r²SCAN predicts that the palladium zinc silicide Pd3Zn2Si (Cmmm, no. 65) has a Pd 4d projected DOS at the Fermi level (states/eV per Pd atom) of 0.23, a Zn 3d projected DOS at the Fermi level (states/eV per Zn atom) of 0.007 and a Si 3p projected DOS at the Fermi level (states/eV per Si atom) of 0.39. r²SCAN gives intermetallic Mg4RhPt3 (I4/mmm, no. 139) a Rh 4d projected DOS at the Fermi level (states/eV per Rh atom) of 0.17 and a Pt 5d projected DOS at the Fermi level (states/eV per Pt atom) of 0.13. r²SCAN gives the vanadium iron nitride V3FeN (Cmcm, no. 63) a V 3d projected DOS at the Fermi level (states/eV per V atom) of 0.91, a Fe 3d projected DOS at the Fermi level (states/eV per Fe atom) of 0.80 and a N 2p projected DOS at the Fermi level (states/eV per N atom) of 0.043. r²SCAN gives intermetallic MnPt15In4 (P4/mmm, no. 123) a Mn 3d projected DOS at the Fermi level (states/eV per Mn atom) of 0.37, a Pt 5d projected DOS at the Fermi level (states/eV per Pt atom) of 0.93, an In 5s projected DOS at the Fermi level (states/eV per In atom) of 0.16 and an In 5p projected DOS at the Fermi level (states/eV per In atom) of 0.099. r²SCAN predicts that intermetallic CaMg7Cu5 (Imm2, no. 44) has a Ca 3d projected DOS at the Fermi level (states/eV per Ca atom) of 0.73 and a Cu 3d projected DOS at the Fermi level (states/eV per Cu atom) of 0.065. r²SCAN predicts that intermetallic In3Ga8Al3 (Immm, no. 71) has an In 5s projected DOS at the Fermi level (states/eV per In atom) of 0.12, an In 5p projected DOS at the Fermi level (states/eV per In atom) of 0.22, a Ga 4s projected DOS at the Fermi level (states/eV per Ga atom) of 0.091, a Ga 4p projected DOS at the Fermi level (states/eV per Ga atom) of 0.23 and an Al 3p projected DOS at the Fermi level (states/eV per Al atom) of 0.19. r²SCAN predicts that intermetallic La4AlSn3 (Pmm2, no. 25) has a La 5d projected DOS at the Fermi level (states/eV per La atom) of 0.72, a La 4f projected DOS at the Fermi level (states/eV per La atom) of 0.054, an Al 3p projected DOS at the Fermi level (states/eV per Al atom) of 0.21, a Sn 5s projected DOS at the Fermi level (states/eV per Sn atom) of 0.009 and a Sn 5p projected DOS at the Fermi level (states/eV per Sn atom) of 0.20. r²SCAN gives intermetallic MgCoZn12 (C2/m, no. 12) a Co 3d projected DOS at the Fermi level (states/eV per Co atom) of 0.75 and a Zn 3d projected DOS at the Fermi level (states/eV per Zn atom) of 0.006. r²SCAN gives intermetallic LaZrZn2 (P4/mmm, no. 123) a La 5d projected DOS at the Fermi level (states/eV per La atom) of 1.27, a La 4f projected DOS at the Fermi level (states/eV per La atom) of 0.13, a Zr 4d projected DOS at the Fermi level (states/eV per Zr atom) of 0.91 and a Zn 3d projected DOS at the Fermi level (states/eV per Zn atom) of 0.012. r²SCAN gives Pd14GaAl (P4/mmm) a Pd 4d projected DOS at the Fermi level (states/eV per Pd atom) of 1.02, a Ga 4s projected DOS at the Fermi level (states/eV per Ga atom) of 0.059, a Ga 4p projected DOS at the Fermi level (states/eV per Ga atom) of 0.20 and an Al 3p projected DOS at the Fermi level (states/eV per Al atom) of 0.18. r²SCAN predicts that Ag1 La4 N1 Si1 (Cmcm, no. 63) has a La 5d projected DOS at the Fermi level (states/eV per La atom) of 0.20, a La 4f projected DOS at the Fermi level (states/eV per La atom) of 0.016, an Ag 4d projected DOS at the Fermi level (states/eV per Ag atom) of 0.017, a Si 3p projected DOS at the Fermi level (states/eV per Si atom) of 0.018 and a N 2p projected DOS at the Fermi level (states/eV per N atom) of 0.017. r²SCAN gives Y5CoAg2 (Pbam) an Y 4d projected DOS at the Fermi level (states/eV per Y atom) of 0.98, a Co 3d projected DOS at the Fermi level (states/eV per Co atom) of 0.31 and an Ag 4d projected DOS at the Fermi level (states/eV per Ag atom) of 0.040.